DFT results

trigonal W6Ta2Ti (No. 162); DFT (PBEsol); DOS near EF (about ±0.2 eV) 0.678 states/eV per atom
AlB2-type NbB2 (P6/mmm); DFT-LDA; DOS near EF (about ±0.2 eV) 0.353 states/eV per atom; average electron speed at the Fermi level 8.057 10⁵ m/s
MnAu3Cu (C2/c); r2SCAN meta-GGA; DOS near EF (about ±0.2 eV) 0.319 states/eV per atom; spin polarisation near the Fermi level -16.73 %; largest single-site spin moment (m_max) 4.285 Bohr magnetons
tetragonal CoFe2Cr (No. 119); BEEF-vdW (remark: doubtful); DOS near EF (about ±0.2 eV) 1.035 states/eV per atom; average electron speed at the Fermi level 2.605 10⁵ m/s; spin polarisation near the Fermi level -55.34 %; largest single-site spin moment (m_max) 2.234 Bohr magnetons
hexagonal InNi3 (No. 194); r2SCAN meta-GGA; DOS near EF (about ±0.2 eV) 0.845 states/eV per atom; spin polarisation near the Fermi level -60.40 %; largest single-site spin moment (m_max) 0.323 Bohr magnetons
cubic Laves phase Ir2Sc, using the UIr2 cell parameters; DFT (PBEsol); DOS near EF (about ±0.2 eV) 0.753 states/eV per atom; arithmetic mean of the Voigt and Reuss shear moduli 94.77 GPa; Young's modulus (Voigt–Reuss–Hill average) 244.5 GPa; stiffness matrix element C11 287.3 GPa; stiffness matrix element C12 147.5 GPa; stiffness matrix element C44 116.2 GPa
MoFe2Pt3 (P4/mmm); DFT (PBEsol); DOS near EF (about ±0.2 eV) 0.712 states/eV per atom; spin polarisation near the Fermi level -14.90 %; largest single-site spin moment (m_max) 2.874 Bohr magnetons
rhombohedral AlIr4Nb2Ti (No. 166); r2SCAN meta-GGA; DOS near EF (about ±0.2 eV) 0.700 states/eV per atom
Pt7In3 (C2/m), +1.6% uniaxial strain along [010], other dimensions held; AM05; DOS near EF (about ±0.2 eV) 0.565 states/eV per atom
orthorhombic Pd5Re (No. 65), (001) in-plane biaxial strain of +1.2%; optPBE-vdW; DOS near EF (about ±0.2 eV) 0.992 states/eV per atom; strain energy per atom 3.337 meV/atom; average in-plane stress (tensile positive) 2.816 GPa
Ga4NP2As (P3m1); HSE06 hybrid DFT; DOS near EF (about ±0.2 eV) 0.028 states/eV per atom
SrCuO2 (Cmcm), at 5 GPa; r2SCAN meta-GGA; DOS near EF (about ±0.2 eV) 0.166 states/eV per atom